DFT results

β-NiAl, +1.5% biaxial strain in the (001) plane, other dimensions held
functional: DFT-PBEsol
mean nearest-neighbor separation: 2.504 Å
distance from aluminum to the closest atom in its first coordination shell: 2.504 Å
maximum first-shell Al–neighbour separation r_max: 2.504 Å